Mn$_{2}$CoPt$_{2}$Ni$_{3}$ (#38) was studied in r2SCAN meta-GGA, where its electronic density of states near the Fermi level (within about 0.2 eV) equals 0.493 states/eV per atom, its spin polarization near the Fermi level equals -35.67 % and its highest spin moment of any atom equals 3.803 Bohr magnetons. Within CHGNet 0.3.0 (machine-learned potential), YWF$_{6}$ (#225) (+0.5% biaxial strain parallel to (001)) is found to have a volume of 20 Å³/atom. Pd$_{5}$Ni$_{4}$ (#71) ([100] axis strained uniaxially by -1%) was studied in r2SCAN meta-GGA, where its volume equals 13 Å³/atom. SrMnInP (#129) was studied in DFT (PBEsol) (remark: without LO-TO splitting), where its ω$_{max}$(Γ) equals 383 cm^-1.